Simulation summary

gas-phase ligand-exchange reaction CrO2Cl2 + SiH2I2 → CrO2ClI + SiH2ClI
functional: PW6B95-D3(BJ)//ωB97X-D3(BJ)
remark: not checked against measurements
molar reaction enthalpy ΔrH at T = 298 K: -27.0 kJ/mol